First-principles data

PBEsol, harmonic gives Hf6ZnSb2 [P-62m] (element: Sb) a PBEsol rms displacement of Sb along one axis at 298 K of 0.066 angstrom.
a learned potential, harmonic, on a structure that the potential relaxed and DFT didn't gives BaPbCl₄ [Pmc2₁, orthorhombic] a MLIP-predicted lowest ω_opt(Γ) (< 0 if imaginary) of 23 cm-1, a MLIP highest zone-center phonon frequency without the non-analytical correction of 224 cm-1, a lowest cell-doubling zone-boundary phonon frequency (MLIP, imaginary modes shown as negative) of 11 cm-1, a largest imaginary phonon frequency from a machine-learning potential (given as negative, 0 if none) of 0 cm-1, a maximum phonon frequency (machine-learning potential) of 245 cm-1 and a MLIP-predicted mean phonon wavenumber of 122 cm-1.
DFT-HSE06 gives Ga2Te3 [Cc] a theoretical band-gap energy of 1.35 eV. As measured, Ga2Te3 (sphalerite, F-43m) has a band gap of 1.35 eV (298 K).
r2SCAN+rVV10 gives Na₂TiO₃ [C2/c, monoclinic] an enthalpy of formation of -2.62 eV atom⁻¹. Measurements on Na2TiO3 (phase not stated) find a formation enthalpy of -1591.2 kJ/mol (298 K).
r2SCAN+rVV10 gives ScCr₂Ga [Fm-3m, cubic] an effective hole mass mh* along the direction of largest mass of 0.81 m₀, an energy separation between the highest and second-highest valence bands at the VBM k-point of 0.00 eV, a smallest splitting between the lowest and next conduction bands near the conduction band minimum of 0.27 eV and a minimum splitting between the top two valence bands near the VBM of 0.00 eV.
DFT-r2SCAN gives B2 YIn [Pm-3m, cubic] an enthalpy of formation of -0.61 eV atom⁻¹.
DFT-PBEsol gives Ba₂GaGe₃F₂ [P-4m2, tetragonal] (wavelength: 633, thickness: 10) a chroma C* of 6, a total solar absorptance of a smooth, flat surface of 55 %, a light transmittance τv for a 10-nm-thick layer of 43 % and a width of the energy window where the principal components of Re ε differ in sign of 0.31 eV.
r2SCAN+rVV10 with independent particles and HSE06's gap predicts that Ra2ZrSe4 [I4/mmm] (gap: HSE06, wavelength: 589, thickness: 500) has a polarization-dependent absorption edge shift of 0.93 eV, an α(589 nm) of 6.06 per μm, a photovoltaic efficiency limit for an absorber thickness of 500 nm of 24.6 % and an electronic contribution to the relative permittivity at the independent-particle level of 7.37.
DFT-r2SCAN gives Mg3B5C [P-62m] a photon-energy span of the optically clear window above the lowest-lying plasmon mode of 1.92 eV, a width of the energy window where the principal components of Re ε differ in sign of 0.00 eV, a chroma C* of 18, a L* value of 64, a color coordinate a* of 17 and a b* color value (+ yellow, − blue) of 7.
PBEsol, harmonic gives KLa2CuTeS3 [Cmcm] (element: Cu) a PBEsol frequency of the lowest zone-center optical mode (imaginary given as negative) of 31 cm-1, a GGA-PBEsol frequency of the top Gamma-point phonon excluding the LO shift of 327 cm-1, a PBEsol-calculated frequency of the lowest-lying cell-doubling phonon (negative for an unstable mode) of 21 cm-1, a largest imaginary phonon frequency from PBEsol (shown as negative, 0 if none) of 0 cm-1, a maximum phonon frequency (PBEsol) of 335 cm-1 and an average phonon frequency (PBEsol) of 143 cm-1.
r2SCAN+rVV10 gives BaSi₃ [P6₃/mmc, hexagonal] a width of the energy window where the principal components of Re ε differ in sign of 0.88 eV, a chroma C* of 5, a L* value of 77, a color coordinate a* of -4, a b* color value (+ yellow, − blue) of 4 and a minimum plasma energy over polarizations of 2.82 eV.
r2SCAN+rVV10 gives W₄P₄Se₅S₆ [P3, trigonal] an enthalpy of formation of -0.52 eV atom⁻¹.